MgCuP (Pnma), +3% shear strain between [100] and [001] | r2SCAN | calculated lowest direct bandgap: 1.078 eV
W4SSe6Te (Cm), -0.75% biaxial strain in the (100) plane | HSE06@PBE | calculated lowest direct bandgap: 1.645 eV
Cd₂SeTe (P3m1), biaxial ε∥ = +3%, (0001) plane | PBE+D3 | calculated lowest direct bandgap: 0.285 eV
BSbO₄ (I4₁/amd) | HSE06 | calculated lowest direct bandgap: 3.465 eV